tetragonal WSn2ZnBa4O12 in P4/mmm, carriers: holes
functional: HSE06
remark: or more
largest principal hole effective mass (HSE06): 50 m0